When Ca2ZnBiAs [P21/m] is calculated with r²SCAN+rVV10, the As 4s orbital occupancy per atom is 1.8, the normalized first moment of the occupied As 4s projected density of states about the VBM is -10.67 eV, the As 4p orbital occupancy per atom is 4.9 and the normalized first moment of the occupied As 4p projected density of states about the VBM is -2.25 eV. We ran r2SCAN on hexagonal PaK2Si3O9 [P63/m] and found that its Si 3p orbital occupancy per atom is 0.9, its normalized first moment of the occupied Si 3p projected density of states about the VBM is -8.10 eV, its O 2p orbital occupancy per atom is 5.0 and its normalized first moment of the occupied O 2p projected density of states about the VBM is -6.33 eV.